{"compound": "Hf₁₁Mo", "space_group": "Immm, orthorhombic", "method": "r²SCAN", "volume [Å^3/atom]": 22}